DFT results

Task: estimate the PBE result for hexagonal BaMgAsH (P6$_{3}$mc, hexagonal).
Answer: density 4.19 g/cm3, energy relative to competing phases 39 meV per atom and crystal binding energy relative to isolated atoms 2.91 eV per atom

Task: estimate the r2SCAN+rVV10 result for orthorhombic NaInPo$_{2}$ (Pna2$_{1}$, orthorhombic).
Answer: density 5.69 g/cm3 and crystal binding energy relative to isolated atoms 2.66 eV per atom

Task: estimate the PBE result for Li3YSc2Si3 (Amm2).
Answer: density 2.91 g/cm3, energy relative to competing phases 5 meV per atom, crystal binding energy relative to isolated atoms 4.02 eV per atom and DOS at the Fermi level 0.11 per eV per atom

Task: estimate the r2SCAN result for AgF2 (Cmce).
Answer: density 5.79 g/cm3 and crystal binding energy relative to isolated atoms 2.87 eV per atom
Experiment gives AgF2 (orthorhombic, Pbca) a density of 5.942 g/cm³.

Task: estimate the r2SCAN result for rhombohedral ThNF (R-3m, rhombohedral).
Answer: density 8.52 g/cm3, energy relative to competing phases 111 meV per atom and crystal binding energy relative to isolated atoms 6.87 eV per atom

Task: estimate the r2SCAN+rVV10 result for tetragonal ZrSiTe (P4/nmm, tetragonal).
Answer: density 6.12 g/cm3, energy relative to competing phases -46 meV per atom, crystal binding energy relative to isolated atoms 5.35 eV per atom and DOS at the Fermi level 0.21 per eV per atom
As measured, it has a density of 6.309 g/cm³ (tetragonal, X-ray density from lattice parameters).

Task: estimate the PBEsol result for monoclinic Dy$_{2}$SiTe (C2/m, monoclinic).
Answer: density 7.68 g/cm3 and DOS at the Fermi level 0.20 per eV per atom

Q: What does PBE give for tetragonal PrPt$_{2}$O$_{4}$ (I4$_{1}$/a, tetragonal)?
A: The density is 10.64 g/cm3, the energy relative to competing phases is -18 meV per atom and the DOS at the Fermi level is 0.59 per eV per atom.

Q: What does r2SCAN give for trigonal KRhSn$_{2}$S$_{6}$ (P-31m, trigonal)?
A: The density is 3.49 g/cm3, the energy relative to competing phases is -91 meV per atom and the crystal binding energy relative to isolated atoms is 3.86 eV per atom.

Q: What does r2SCAN+rVV10 give for LiMn2Zn2P3 (P3m1)?
A: The density is 4.03 g/cm3 and the crystal binding energy relative to isolated atoms is 3.30 eV per atom.

Task: estimate the PBE result for cubic LiBa$_{4}$Sb$_{3}$O$_{12}$ (Im-3m, cubic).
Answer: density 6.40 g/cm3, energy relative to competing phases -20 meV per atom and crystal binding energy relative to isolated atoms 4.85 eV per atom

Task: estimate the r2SCAN result for orthorhombic V$_{2}$CrBC$_{2}$ (Cmcm, orthorhombic).
Answer: density 5.99 g/cm3, energy relative to competing phases 9 meV per atom, crystal binding energy relative to isolated atoms 6.25 eV per atom and DOS at the Fermi level 0.43 per eV per atom

Task: estimate the PBE result for scheelite LuPO$_{4}$.
Answer: density 6.96 g/cm3, energy relative to competing phases 92 meV per atom and crystal binding energy relative to isolated atoms 6.23 eV per atom
Experiment gives LuPO4 (I41/amd) a density of 6.5 g/cm³ (single crystal, Ce-activated).

Q: What does r2SCAN give for GdIr (Fm-3m)?
A: The density is 12.62 g/cm3, the crystal binding energy relative to isolated atoms is 6.00 eV per atom and the DOS at the Fermi level is 0.11 per eV per atom.

Task: estimate the r2SCAN result for monoclinic KYSiS$_{4}$ (P2$_{1}$, monoclinic).
Answer: density 2.72 g/cm3, energy relative to competing phases -37 meV per atom and crystal binding energy relative to isolated atoms 4.70 eV per atom

Task: estimate the r2SCAN result for cubic Li$_{2}$HgSn (F-43m, cubic).
Answer: density 7.16 g/cm3, crystal binding energy relative to isolated atoms 2.07 eV per atom and DOS at the Fermi level 0.07 per eV per atom